Compound & Space group & Functional & Result \\
\hline
C3H11IN2 & P2_1/c, #14 & r2SCAN+rVV10 shifted to the HSE06 gap & n∞ 1.69; ε_inf 2.86; refractive index at a wavelength of 589 nm 1.72; static electronic birefringence 0.026; optical anisotropy Δn (589 nm) 0.029; Abbe coefficient 37 \\
Rb2SmTmO4 & P2/m & r2SCAN shifted to the HSE06 gap & n∞ 1.83; ε_inf 3.37; refractive index at a wavelength of 589 nm 1.86; static electronic birefringence 0.068; optical anisotropy Δn (589 nm) 0.073; Abbe coefficient 41 \\
HgGa4As4Se & R3m & r2SCAN+rVV10 shifted to the HSE06 gap & n∞ 3.28; ε_inf 10.7; refractive index at a wavelength of 589 nm 3.76; static electronic birefringence 0.078; optical anisotropy Δn (589 nm) 0.151; optical absorption edge at 1 μm⁻¹ (direct transitions only) 1.10 eV \\
K6Mg2O5 & C2/m, #12 & r2SCAN shifted to the HSE06 gap & n∞ 1.65; ε_inf 2.71; refractive index at a wavelength of 589 nm 1.69; static electronic birefringence 0.051; optical anisotropy Δn (589 nm) 0.059; Abbe coefficient 17 \\